DFT results

O vacancy near the o-HfO$_2$(100)/a-Al$_2$O$_3$ interface, 2.1 Å into orthorhombic HfO$_2$ from interface 2, site bonded to 3 Hf by TASK (remark: one site in one model; the same calculation in HSE06 missed its lab check) => thermodynamic transition level (+2/+1) with respect to the valence band maximum of orthorhombic HfO$_2$ 3.11 eV, thermodynamic transition level (+1/0) with respect to the valence band maximum of orthorhombic HfO$_2$ 3.62 eV, thermodynamic transition level (0/-2) with respect to the valence band maximum of orthorhombic HfO$_2$ 4.91 eV
interstitial O near the interface of orthorhombic HfO2(100) on amorphous SiO2, 0.5 Å into the amorphous SiO2 from interface 1, bonded to 1 Hf + 1 O at charge +1, bonded to 1 Hf + 1 Si at charge -2 by HISS (remark: one site in one model; the same calculation in HSE06 missed its lab check) => thermodynamic transition level (+1/-2) with respect to the valence band maximum of orthorhombic HfO$_2$ 2.64 eV